triclinic Ru$_{2}$Sn$_{13}$ (P-1); r2SCAN; calculated electronic band gap E$_{g}$ with SOC included 0.00 eV
cubic HfTaRu$_{2}$ (Fm-3m); r2SCAN; calculated electronic band gap E$_{g}$ with SOC included 0.00 eV
triclinic Ba$_{8}$SrCa$_{3}$W$_{4}$O$_{24}$ (P-1); HSE06; calculated electronic band gap E$_{g}$ with SOC included 4.34 eV
monoclinic RbAuBi$_{2}$ (P2/m); HSE06; calculated electronic band gap E$_{g}$ with SOC included 0.00 eV
orthorhombic Hg$_{5}$InI (Imm2); HSE06; calculated electronic band gap E$_{g}$ with SOC included 0.00 eV
orthorhombic Sc$_{2}$Ir$_{5}$Ge (Pbam); r2SCAN; calculated electronic band gap E$_{g}$ with SOC included 0.00 eV
rhombohedral Rb$_{8}$H$_{3}$Cl$_{4}$F (R-3m); HSE06; calculated electronic band gap E$_{g}$ with SOC included 4.79 eV
tetragonal Au$_{3}$GaSn$_{2}$ (I4/mmm); r2SCAN; calculated electronic band gap E$_{g}$ with SOC included 0.00 eV
rhombohedral V$_{3}$Cr$_{3}$Sn$_{2}$ (R32); r2SCAN; calculated electronic band gap E$_{g}$ with SOC included 0.00 eV
orthorhombic YbZn$_{3}$O$_{4}$ (Cmmm); r2SCAN; calculated electronic band gap E$_{g}$ with SOC included 0.00 eV
trigonal IrCu$_{2}$ (P-3m1); r2SCAN; calculated electronic band gap E$_{g}$ with SOC included 0.00 eV
La4Bi2TeSe (P2/m); r2SCAN+rVV10; calculated electronic band gap E$_{g}$ with SOC included 0.00 eV